Computed values

Na$_{4}$Br$_{3}$F (space group Pm$\bar{3}$m) was studied in PBE, where its formation energy per atom equals -1.80 eV/atom.